At the TASK level, H3Se2 in P1 (at 2 GPa) shows a CBM effective mass of 0.42 m_0.